First-principles data

[HSE06-D3(BJ)//r2SCAN+rVV10] α-AlF3(01-12) at the pentacoordinated surface site, reaction Al* + 3 F* + CF3COOH(g) → Al vacancy + AlF2(CF3COO)(g) + HF(g) at a top Al atom (originally bonded to 5 F), 1.92 nm² surface cell (remark: r2SCAN+rVV10 missed its lab check on which materials etch): overall reaction energy per atom removed = 5.00 eV
[hybrid DFT (HSE06)] As dangling bond (backed by one As, one Ga and one In) with added SH near the interface of Al2O3 on As-terminated In0.5Ga0.5As(001), in In0.5Ga0.5As, 1.3 Å from the lower As-terminated In0.5Ga0.5As(001)/Al2O3 interface (no. 2) (remark: one site in one model; the site was built around H, so may be tight; a lower structure may be missing; the passivant also bonds to other atoms; a nearby site is lower; a lower state of another sort isn't counted; not checked against measurements): passivation reaction energy (negative if exothermic) exchanging atoms with orthorhombic S8 and H2 molecules (Fermi level at mid-gap of In0.5Ga0.5As) = -0.30 eV, passivation reaction energy (negative if exothermic) from H2S, releasing 1/2 H2 (Fermi level at mid-gap of In0.5Ga0.5As) = 0.12 eV
[ωB97M-V//r2SCAN+rVV10] InMe3 adsorbed on fluorinated bixbyite Y2O3(111), with 9.3 F per nm², undissociated, 0.52 molecules/nm² (remark: not checked against measurements; one of several forms of this termination): adsorption energy (negative if bound) = -1.41 eV
[DD-r2SCAN] beta-Ga2O3 (C2/m), Se on O's site, on the O site with 3 Ga neighbours at a mean 1.91 Å, net spin 0 μB at charge +4 and 1 μB at charge +3, in a metastable form at charge +4 (remark: it has rearranged away from the named sites; a lower electronic state was found; one charge is never the lowest (negative U); an unsure charge correction; the carrier changes its orbital on the way; such barriers missed their lab check, and real ones can be far lower): Marcus capture barrier (electron capture at charge +4) = 0.10 eV
[HSE06-D3(BJ)//r2SCAN+rVV10] GaN(0001), with three F for every four top Ga atoms, reaction Ga* + F* + HBr(g) → GaBr* + HF(g) at a top Ga atom (originally bonded to 3 N and 3 F), 1.40 nm² cell (remark: not checked against measurements; the polar slab has an unscreened field): reaction energy of the ligand's uptake = -0.94 eV
[HSE06 (partly with r2SCAN force constants) + T-matrix and Boltzmann transport] wurtzite InN (P6_3mc), Si atom occupying an In lattice site, +1 charge state, 1 × 10²⁰ defects per cm³, excluding scattering by free carriers, isotropic average (remark: the same calculation in r2SCAN missed its lab check on dopants that give free carriers; the defect's scattering is probably a little low): reduction of the lattice thermal conductivity at 300 K = 50 %, added thermal resistivity at 300 K = 7.4 m K/kW
[r2SCAN on HSE06 geometries] ordered Hf0.5Zr0.5O2 (Pc), defect pair of a Ta atom occupying a Hf lattice site and H in an interstitial position, polar orthorhombic phase, Hf and Zr in alternate (001) planes, charge -1, spin 1/2, about C1 symmetry, nucleus: Ta with 1 H at 1.82 Å and 7 O at 2.01 to 2.75 Å, part of the defect and with the most spin: net spin on the atom (in its Voronoi cell) = 0.633 electrons
[r2SCAN+rVV10//rev-vdW-DF2] the reaction RhCp(CO)2* → Rh(CO)2* + (Cp)* on Rh(211) precovered with 11.2 H per nm², 1.78 nm² cell (remark: the same calculation in rev-vdW-DF2 missed its lab check on clean surfaces' barriers; only an estimate, as no saddle converged; the slab's lower magnetic state isn't used): energy of the transition state relative to the gas-phase reactant = -3.54 eV
[RPBE ΔSCF on r2SCAN+rVV10 geometries] (2×2)-O_hcp/Ru(0001) at θ_O = 0.25, surface Ru atom (bonded to H and 9 Ru, and to Si of the adsorbate; 1.2 Å below the adsorbate-free surface's top heavy atom) beside intact adsorbed SiH2(NEt2)2, adsorption density 0.57 nm⁻² (remark: its lab check passed, but had no case like this; partly dissociated, with a bond stretched by over 18%; at best metastable, as a reacted form is lower; a bond of the surface opens): core-level Ru 3d5/2 binding energy (from the Fermi level, calibrated to one measured line) = 279.80 eV, core-level Ru 3d5/2 binding-energy shift (relative to the substrate's own line) = -0.19 eV
[ωB97M-V with measured sublimation enthalpies] the reaction Al(CH3)3(g) + 1/4 [CuCl]4(g) → Cu(s) + Al(CH3)2Cl(g) + CH3(g) (remark: this method missed its lab check): reaction enthalpy at 298 K = 0.56 eV
[PBEsol ΔSCF on r2SCAN+rVV10 geometries] hydroxylated m-HfO2(001) slab with 7.6 bridge-bonded OH per nm² of surface, C atom (in CHO2; bonded to H and 2 O) of reacted HCOOH (split into CHO2 (on Hf) and H (on O)), adsorption density 0.95 nm⁻² (remark: not checked against measurements; other products may be lower; less sure, as electrons probably drifted into a level that the hole pulls down): core-level C 1s binding-energy shift (relative to C bonded to H and 2 O in gaseous HCOOH) = -2.11 eV
[hybrid DFT (HSE06)] zinc-blende ZnS (F-43m), Ag on Zn's site next to a vacancy of Zn, in its lowest form at each charge (remark: the pair may not be bound; an unsure charge correction; not checked against measurements): relaxation volume (charge -3, Fermi level at the valence band top) = 2.0 Å³, relaxation volume (charge -3, Fermi level at the conduction band bottom) = -28.3 Å³